First-principles data

With PBE0, we obtain for an Al–N defect pair (Al_La–N_O) in hexagonal La2O3 in P-3m1, #164 (remark: the host may rearrange around Al_La–N_O(+7); Al_La–N_O(+7) may not be converged; the host may rearrange around N_O(+7); N_O(+7) may not be converged) a pair binding energy for (Al_La-N_O)^••••••• formed from Al_La^× + N_O^••••••• (energy released on pairing) of 1.69 eV. With DFT-HSE06, we obtain for La on Hf's site next to Sr on Hf's site in HfZrO4 in Pc (an ordered alloy) (remark: the host may rearrange around La_Hf–Sr_Hf(+2); the host may rearrange around La_Hf(+2); the host may rearrange around Sr_Hf(+2)) a pair binding energy for Fermi level at the host's own trapped hole's level (energy released on pairing) of -0.26 eV.